According to LDA, the point defect Fe<sub>Mn</sub> in orthorhombic CuMnTe<sub>3</sub>Y [#63] (substituted fraction x = 1/6) (remark: doubtful: the run may have ended in a false, metastable or unconverged electronic or spin state) has a D(E) averaged from about 0.4 eV below to about 0.4 eV above E<sub>F</sub> of 0.404 states/eV per atom, a degree of spin polarisation around E<sub>F</sub> of -5.38 % and a net spin magnetization integrated over the cell of 24.27 μB.
At the PBEsol level, a neutral Au vacancy in HfNiAuAl [P-3m1] (32-atom cell) shows a D(E) averaged from about 0.4 eV below to about 0.4 eV above E<sub>F</sub> of 0.489 states/eV per atom.
At the PBEsol level, cubic Ba<sub>2</sub>CaO<sub>6</sub>Ru [#225] (remark: not the ground state) shows a D(E) averaged from about 0.4 eV below to about 0.4 eV above E<sub>F</sub> of 0.414 states/eV per atom, a degree of spin polarisation around E<sub>F</sub> of 55.63 % and a maximum local spin moment of 0.999 μB.
At the GFN1-xTB (tight binding) level, a neutral C-on-Ge antisite in GeSi3C [R-3m] (40-atom cell) shows a D(E) averaged from about 0.4 eV below to about 0.4 eV above E<sub>F</sub> of 0.182 states/eV per atom.
According to WC, the point defect Si<sub>Ga</sub> (10-fold site) in rhombohedral Ga<sub>5</sub>Mg<sub>6</sub>N [#167] (substituted fraction x = 1/10) has a D(E) averaged from about 0.4 eV below to about 0.4 eV above E<sub>F</sub> of 0.289 states/eV per atom.
According to r²SCAN, the point defect Ga<sub>Si</sub> (site 1 of 3) in trigonal Co<sub>6</sub>Si<sub>6</sub>Ti [#162] (substituted fraction x = 1/18) has a D(E) averaged from about 0.4 eV below to about 0.4 eV above E<sub>F</sub> of 0.526 states/eV per atom, a degree of spin polarisation around E<sub>F</sub> of -1.04 % and a maximum local spin moment of 0.579 μB.
According to HSE06, the point defect Bi<sub>Sb</sub> (next to 3 Ca, 1 Hf and 2 Zr) in monoclinic ordered CaHf<sub>0.5</sub>Zr<sub>0.5</sub>Sb<sub>2</sub> [#10] (substituted fraction x = 1/16) has a D(E) averaged from about 0.4 eV below to about 0.4 eV above E<sub>F</sub> of 0.165 states/eV per atom.
At the HSE12s level, YRuZn2 [I4/mmm] shows a D(E) averaged from about 0.4 eV below to about 0.4 eV above E<sub>F</sub> of 0.266 states/eV per atom.
At the BEEF-vdW level, the point defect Vac<sub>In</sub><sup>0</sup> (site 5 of 5) in trigonal AgIn<sub>5</sub>Ni<sub>2</sub>Pd<sub>2</sub> [#156] (30-atom simulation cell) shows a D(E) averaged from about 0.4 eV below to about 0.4 eV above E<sub>F</sub> of 0.535 states/eV per atom.
At the BEEF-vdW level, a 2D slab of Nb<sub>2</sub>PdTe<sub>6</sub> shows a D(E) averaged from about 0.4 eV below to about 0.4 eV above E<sub>F</sub> of 0.352 states/eV per atom.
According to HSE06, Pt substituting for Al (site 4 of 7) in MoAl4 [Cm] (1 in 24) has a D(E) averaged from about 0.4 eV below to about 0.4 eV above E<sub>F</sub> of 0.274 states/eV per atom.
At the PBEsol level, the point defect Sb<sub>Cu</sub><sup>0</sup> in cubic Cu<sub>4</sub>SbSn [#216] (24-atom simulation cell) shows a D(E) averaged from about 0.4 eV below to about 0.4 eV above E<sub>F</sub> of 0.352 states/eV per atom.
According to r2SCAN+SOC, monoclinic Mo<sub>4</sub>Ta<sub>4</sub>W<sub>3</sub> [#12] has a D(E) averaged from about 0.4 eV below to about 0.4 eV above E<sub>F</sub> of 0.527 states/eV per atom.
According to PBEsol, a neutral Ti vacancy in TiMo7 [R-3m] (32-atom cell) has a D(E) averaged from about 0.4 eV below to about 0.4 eV above E<sub>F</sub> of 0.669 states/eV per atom.
According to r²SCAN, the point defect P<sub>C</sub> in tetragonal CGe<sub>4</sub>Si<sub>4</sub>Sn [#119] (substituted fraction x = 1/5) has a D(E) averaged from about 0.4 eV below to about 0.4 eV above E<sub>F</sub> of 0.143 states/eV per atom.
At the r2SCAN+SOC level, the point defect Rh<sub>Ti</sub><sup>0</sup> in tetragonal GaIrRhTi [#119] (32-atom simulation cell) shows a D(E) averaged from about 0.4 eV below to about 0.4 eV above E<sub>F</sub> of 0.320 states/eV per atom.
At the LDA level, tetragonal Ag<sub>2</sub>CuSbSe<sub>4</sub> [#121] shows a D(E) averaged from about 0.4 eV below to about 0.4 eV above E<sub>F</sub> of 0.378 states/eV per atom.
According to r²SCAN, cubic Co<sub>8</sub>Mo<sub>8</sub>Ti<sub>15</sub>V [#216] has a D(E) averaged from about 0.4 eV below to about 0.4 eV above E<sub>F</sub> of 0.831 states/eV per atom.
At the HLE17 level, the point defect Vac<sub>Au</sub><sup>0</sup> (next to 7 Au, 3 In and 2 Pd) in monoclinic Au<sub>4</sub>InPd [#12] (36-atom simulation cell) shows a D(E) averaged from about 0.4 eV below to about 0.4 eV above E<sub>F</sub> of 0.292 states/eV per atom.
According to PBEsol+U, the point defect Fe<sub>La</sub><sup>0</sup> in rhombohedral FeLa<sub>2</sub>O<sub>6</sub>Pd [#148] (30-atom simulation cell) (remark: not the ground state) has a D(E) averaged from about 0.4 eV below to about 0.4 eV above E<sub>F</sub> of 0.169 states/eV per atom, a degree of spin polarisation around E<sub>F</sub> of -86.04 %, a net spin magnetization integrated over the cell of 17 μB and a maximum local spin moment of 4.198 μB.
At the HISS level, monoclinic Ni<sub>4</sub>ScTi<sub>7</sub> [#8] (close dopant pair) shows a D(E) averaged from about 0.4 eV below to about 0.4 eV above E<sub>F</sub> of 0.490 states/eV per atom.
At the HSEsol level, the point defect Ru<sub>In</sub> in CsCl-type InPd (substituted fraction x = 1/16) shows a D(E) averaged from about 0.4 eV below to about 0.4 eV above E<sub>F</sub> of 0.304 states/eV per atom.
According to rVV10, the point defect Ga<sub>Au</sub> in rhombohedral Au<sub>2</sub>Ba<sub>3</sub>In<sub>7</sub> [#166] (25% Ga-doped) has a D(E) averaged from about 0.4 eV below to about 0.4 eV above E<sub>F</sub> of 0.483 states/eV per atom.
According to HISS, tetragonal Ni<sub>2</sub>PdPtSi<sub>2</sub> [#99] has a D(E) averaged from about 0.4 eV below to about 0.4 eV above E<sub>F</sub> of 0.111 states/eV per atom.